DFT results

When the gas-phase dissociative electron attachment e⁻ + CHF2CHF → C2HF3 + H⁻ (parent molecule: 1,2,2-trifluoroethyl radical) is calculated with CCSD(T)//ωB97X-D3(BJ) (remark: not checked against measurements), the reaction threshold energy from thermochemistry at 0 K is 1.10 eV.
We ran CCSD(T)//ωB97X-D3(BJ) on the electron-induced loss of a singly charged chlorine cation from gas-phase SOCl leaving neutral SO and 2 free electrons (remark: not checked against measurements) and found that its reaction threshold energy from thermochemistry at 0 K is 15.16 eV.
When the gas-phase dipolar dissociation e⁻ + GeF2(NH2) → GeF2⁻ + NH2⁺ + e⁻ is calculated with PBE0-D3(BJ)//ωB97X-D3(BJ) (remark: not checked against measurements), the reaction threshold energy from thermochemistry at 0 K is 11.69 eV.
When the gas-phase dissociative ionization e⁻ + Me-amd → CH3NCNCH3⁺ + CH3 + 2 e⁻ (parent molecule: the neutral radical of the N,N'-dimethylacetamidinato ligand) is calculated with B2GP-PLYP-D3(BJ)//ωB97X-D3(BJ) (remark: not checked against measurements), the reaction threshold energy from thermochemistry at 0 K is 9.60 eV.
We ran ωB97M-V//ωB97X-D3(BJ) on the gas-phase ion-pair formation e⁻ + V(OMe)4 → V(OMe)3⁺ + OCH3⁻ + e⁻ (remark: not checked against measurements) and found that its reaction threshold energy from thermochemistry at 0 K is 8.64 eV.
When the gas-phase dissociative ionization e⁻ + Si(NMe2) → Si + NMe2⁺ + 2 e⁻ is calculated with r²SCAN-D4//ωB97X-D3(BJ) (remark: not checked against measurements; a ground state's spin is unsure; the ion is taken intact, though it has a lower isomer), the reaction threshold energy from thermochemistry at 0 K is 12.41 eV.
When the gas-phase ion-pair formation e⁻ + AsH(tBu) → As(tBu)⁺ (rearranged) + H⁻ + e⁻ is calculated with r²SCAN-D4//ωB97X-D3(BJ) (remark: not checked against measurements), the reaction threshold energy from thermochemistry at 0 K is 10.01 eV.
When the gas-phase dissociative electron attachment e⁻ + CClI3 → CClI2 + I⁻ is calculated with B2GP-PLYP-D3(BJ)//ωB97X-D3(BJ) (remark: not checked against measurements), the reaction threshold energy from thermochemistry at 0 K is -1.27 eV.
We ran B2GP-PLYP-D3(BJ)//ωB97X-D3(BJ) on the gas-phase dissociative ionization e⁻ + InMe3(OMe2) → InMe3 + Me2O⁺ + 2 e⁻ (remark: not checked against measurements) and found that its reaction threshold energy from thermochemistry at 0 K is 10.38 eV.
When H-atom loss on electron ionization of gaseous CH2SiH3 (products: SiH2CH2⁺ + H + 2 e⁻) (parent molecule: silylmethyl radical) is calculated with PBE0-D3(BJ)//ωB97X-D3(BJ) (remark: not checked against measurements), the reaction threshold energy from thermochemistry at 0 K is 11.01 eV.
We ran PBE0-D3(BJ)//ωB97X-D3(BJ) on the gas-phase dissociative electron attachment e⁻ + CF3I → CF2I⁻ + F (remark: not checked against measurements) and found that its reaction threshold energy from thermochemistry at 0 K is 2.72 eV.
We ran ωB97M-V//ωB97X-D3(BJ) on the gas-phase dissociative ionization e⁻ + SnMe(NH2)2 → Sn(NH2)2⁺ + CH3 + 2 e⁻ (remark: not checked against measurements) and found that its reaction threshold energy from thermochemistry at 0 K is 9.35 eV.
We ran ωB97M-V//ωB97X-D3(BJ) on the gas-phase dissociative electron attachment e⁻ + AcOtBu → OtBu⁻ + CH3CO (parent molecule: tert-butyl acetate) (remark: not checked against measurements) and found that its reaction threshold energy from thermochemistry at 0 K is 2.42 eV.
When the gas-phase dissociative electron attachment e⁻ + Se(CF3) → Se⁻ + CF3 is calculated with PBE0-D3(BJ)//ωB97X-D3(BJ) (remark: not checked against measurements), the reaction threshold energy from thermochemistry at 0 K is 0.59 eV.
When the gas-phase ion-pair formation e⁻ + BH2(OEt) → BH2⁻ + OEt⁺ (rearranged) + e⁻ is calculated with CCSD(T)//ωB97X-D3(BJ) (remark: not checked against measurements; a ground state's spin is unsure), the reaction threshold energy from thermochemistry at 0 K is 12.08 eV.
When the gas-phase dissociative ionization e⁻ + NMe2 → NMe⁺ (rearranged) + CH3 + 2 e⁻ (parent molecule: dimethylaminyl radical) is calculated with CCSD(T)//ωB97X-D3(BJ) (remark: not checked against measurements), the reaction threshold energy from thermochemistry at 0 K is 10.63 eV.